a free-standing Hf₀.₅Zr₀.₅O₂ slab (parent phase: polar orthorhombic Pca21, orientation: (011), cation layers: 8) (polarization along c, alternating Hf and Zr planes, 1 F⁻ adsorbed on the positive surface and as many H⁺ on the negative surface per 37 Å² cell) was studied in r²SCAN+rVV10 (remark: not checked against measurements), where its relative change in interlayer spacing from the bulk value for cation layers 7 and 8 (layer 1 at the positive face of the polarisation) equals -9.5 %.